Formula, System, Method, Remark, Standard Gibbs free energy change at 25 °C [kJ mol⁻¹]
"aqueous conversion of [CoF(OH)(H2O)4] (octahedral, quartet) to [CoF(OH)(H2O)2] (tetrahedral, quartet)", any H2O consumed or released counted as liquid water, PBE0-D3(BJ)/SMD//B3LYP-D4 with no outer waters, not checked against measurements, -14.1
"aqueous conversion of [Ni(C2H4NO2)2(H2O)2] (octahedral, triplet, ligand bound by 2 amine N and 2 carboxyl O) to [Ni(C2H4NO2)2(H2O)3] (octahedral, triplet, ligand bound by 2 amine N and 1 carboxyl O)", "balanced by liquid water; ligand, in any protonation state: glycinate", ωB97M-V/SMD//B3LYP-D4 with no outer waters, not checked against measurements, 28.3
"aqueous conversion of [Ce(C2H5NO2)(OH)(H2O)5]³⁺ (distorted dodecahedral, singlet, ligand bound by 2 carboxyl O, protonated at amine N) to [Ce(C2H5NO2)(OH)(H2O)6]³⁺ (tricapped trigonal prismatic, singlet, ligand bound by 2 carboxyl O, protonated at amine N)", "balanced by liquid water; ligand, in any protonation state: glycinate", PBE0-D3(BJ)/SMD//B3LYP-D4 with no outer waters, not checked against measurements, 9.6
"aqueous conversion of [Ga(C4H4O4)(H2O)5]⁺ (octahedral, singlet, ligand bound by 1 carboxyl O) to [Ga(C4H5O4)(OH)(H2O)3]⁺ (octahedral, singlet, ligand bound by 2 carboxyl O, protonated at carboxyl O)", "balanced by liquid water; ligand, in any protonation state: succinate", PBE0-D3(BJ)/SMD//B3LYP-D4 with no outer waters, not checked against measurements, -3.1
"the aqueous conversion of [Ge(C2H3O2)(C2H4O2)(OH)3] (trigonal bipyramidal, singlet, ligand bound by 2 carboxyl O, protonated at carboxyl O) to [Ge(C2H3O2)2(OH)2(H2O)2] (octahedral, singlet, ligand bound by 2 carboxyl O)", "balanced by liquid water; ligand, in any protonation state: acetate", ωB97M-V/SMD//B3LYP-D4 with no outer waters, not checked against measurements, 28.8
"aqueous conversion of [CeO(H2O)6]²⁺ (pentagonal bipyramidal, singlet) to [CeO(H2O)7]²⁺ (dodecahedral, singlet)", any H2O consumed or released counted as liquid water, ωB97M-V/SMD//B3LYP-D4 with 12 explicit outer waters and a learned potential's vibrations, not checked against measurements; unsure by about 10 kJ/mol, 13.0
"aqueous conversion of [Pb(NH2OH)(OH)(H2O)4]⁺ (distorted pentagonal pyramidal, singlet, ligand bound by 1 amine N, protonated at O on N) to [Pb(NH2OH)(OH)(H2O)]⁺ (trigonal pyramidal, singlet, ligand bound by 1 amine N, protonated at O on N)", "balanced by liquid water; ligand, in any protonation state: hydroxylamine", LC-ωPBE-D3(BJ)/SMD//B3LYP-D4 with no outer waters, not checked against measurements, -33.9
"aqueous conversion of [In(NH2OH)(H2O)5]³⁺ (octahedral, singlet, ligand bound by 1 O on N, protonated at amine N) to [In(NH2OH)(H2O)6]³⁺ (capped octahedral, singlet, ligand bound by 1 O on N, protonated at amine N)", "balanced by liquid water; ligand, in any protonation state: hydroxylamine", r2SCAN-D4/SMD//B3LYP-D4 with no outer waters, not checked against measurements, 7.2
"the aqueous conversion of [MoO2(C6H4O2)(OH)(H2O)]⁻ (distorted octahedral, singlet, ligand bound by 2 phenolic O) to [MoO2(C6H4O2)(OH)]⁻ (square pyramidal, singlet, ligand bound by 2 phenolic O)", "balanced by liquid water; ligand, in any protonation state: catecholate", LC-ωPBE-D3(BJ)/SMD//B3LYP-D4 with no outer waters, not checked against measurements, -12.8
"aqueous conversion of [Zn(C6H4O2)(OH)(H2O)]⁻ (distorted tetrahedral, singlet, ligand bound by 2 phenolic O) to [Zn(C6H4O2)(OH)]⁻ (trigonal planar, singlet, ligand bound by 2 phenolic O)", "balanced by liquid water; ligand, in any protonation state: catecholate", PBE0-D3(BJ)/SMD//B3LYP-D4 with no outer waters, not checked against measurements, 10.0
"aqueous conversion of [La(C2H4NO2)(H2O)8]²⁺ (tricapped trigonal prismatic, singlet, ligand bound by 1 carboxyl O) to [La(C2H4NO2)(H2O)6]²⁺ (dodecahedral, singlet, ligand bound by 1 amine N and 1 carboxyl O)", "balanced by liquid water; ligand, in any protonation state: glycinate", r2SCAN-D4/SMD//B3LYP-D4 with no outer waters, not checked against measurements, 1.8
"aqueous conversion of [MoO2(C2HO4)2(H2O)2] (distorted octahedral, singlet, ligand bound by 2 carboxyl O, protonated at carboxyl O ×2) to [MoO2(C2HO4)2] (octahedral, singlet, ligand bound by 4 carboxyl O, protonated at carboxyl O ×2)", "balanced by liquid water; ligand, in any protonation state: oxalate", ωB97M-V/SMD//B3LYP-D4 with no outer waters, not checked against measurements, -26.4
"aqueous conversion of [WO2F(OH)2(H2O)]⁻ (distorted octahedral, singlet) to [WO3F]⁻ (tetrahedral, singlet)", any H2O consumed or released counted as liquid water, PBE0-D3(BJ)/SMD//B3LYP-D4 with no outer waters, not checked against measurements, -5.7
"the aqueous conversion of [Fe(C2H8N2)2(H2O)2]³⁺ (octahedral, doublet, ligand bound by 4 amine N) to [Fe(C2H8N2)(C2H9N2)(OH)(H2O)2]³⁺ (octahedral, sextet, ligand bound by 3 amine N, protonated at amine N)", "balanced by liquid water; ligand, in any protonation state: ethylenediamine", ωB97M-V/SMD//B3LYP-D4 with 12 explicit outer waters and a learned potential's vibrations, not checked against measurements; unsure by about 10 kJ/mol, 23.0
"aqueous conversion of [Ga(C2H7NO)(C2H8NO)(OH)(H2O)2]³⁺ (octahedral, singlet, ligand bound by 2 alcohol OH and 1 amine N, protonated at amine N and coordinated alcohol O ×2) to [Ga(C2H8NO)2(OH)2(H2O)2]³⁺ (octahedral, singlet, ligand bound by 2 alcohol OH, protonated at amine N ×2 and coordinated alcohol O ×2)", "balanced by liquid water; ligand, in any protonation state: ethanolamine", r2SCAN-D4/SMD//B3LYP-D4 with no outer waters, not checked against measurements, 18.9
"aqueous conversion of [Cd(NO3)(OH)(H2O)4] (distorted octahedral, singlet, ligand bound by 1 O) to [Cd(NO3)(OH)(H2O)2] (trigonal bipyramidal, singlet, ligand bound by 2 O)", "balanced by liquid water; ligand, in any protonation state: nitrate", ωB97M-V/SMD//B3LYP-D4 with no outer waters, not checked against measurements, -13.4